DFT results

Crystal & Symmetry & Method & Result \\
\hline
Rb5NaF6 & C2/m & r²SCAN & mean Bader charge (Rb) 0.88 e; mean Bader charge (Na) 0.91 e; mean Bader charge (F) -0.88 e \\
Ta2Pt3Zn & P4/mmm & r²SCAN & formation energy -0.69 eV/atom \\
CaNiNpO$_6$ & C2/c, #15 & r2SCAN+U & distance to the next valence band of its spin 0.01 eV \\
Cs$_2$HfI$_5$Cl & I4mm, #107 & r2SCAN+rVV10 & band centre from the valence band top (filled shells, Cl 3p) -3.03 eV \\
LaRhAs$_2$ & R$\bar{3}$m, #166 & r²SCAN & absorption of a small sphere in water (400 to 700 nm) 14 μm²/μm³; absorption of a small sphere in water (700 to 1350 nm) 4.1 μm²/μm³ \\
Tl$_2$AgInBr$_6$ & P2$_1$/c, #14 & r2SCAN+rVV10 & band centre from the valence band top (filled shells, In 5s) -6.06 eV; electrons per atom (filled shells, In 5p) 1.5; electrons per atom (filled shells, Br 4p) 5.4; band centre from the valence band top (filled shells, Br 4p) -1.91 eV \\
YRhCu & P$\bar{6}$m2, #187 & r²SCAN & mean interband ε2 from 800 to 2500 nm 28 \\
HgBiAs & P3m1, #156 & r2SCAN+rVV10 & plasma frequency 4.61 eV; rms Fermi velocity 9.01 ×10⁵ m/s; resistivity times mean free path 22.6 ×10⁻¹⁶ Ω m²; lowest plasma frequency 4.31 eV; highest plasma frequency 5.15 eV; resistivity times mean free path along best axis 18.6 ×10⁻¹⁶ Ω m² \\
Y$_6$Te$_3$SeS$_2$ & C2/m, #12 & r2SCAN+rVV10 & calculated band gap 0.00 eV \\
AgZnIrF$_6$ & P$\bar{3}$1c, #163 & r²SCAN & nearest neighbours (Ir–F) 2.02 Å; nearest neighbours (Zn–F) 2.04 Å; nearest neighbours (Ag–F) 2.44 Å \\
YRh$_5$Sb$_2$ & Immm, #71 & r²SCAN & width of hyperbolic range 0.00 eV; mean interband ε2 from 800 to 2500 nm 39 \\
Zr$_2$Ni$_3$Ge & P6$_3$/mmc, #194 & r²SCAN & mean Bader charge (Zr) 1.43 e; mean Bader charge (Ni) -0.71 e; mean Bader charge (Ge) -0.72 e \\